Computed values

Calculations on UNI (space group P4/nmm, no. 129) with HISS yield a net magnetic moment μ of 0.67 μB/atom.
Calculations on the (311) surface of L12 Pt3In (space group Pm-3m, no. 221) (slab thickness = 6.0 Å) with SG4 (remark: doubtful: it includes the strain energy of another functional's geometry) yield a surface energy γ of 1.97 J/m2.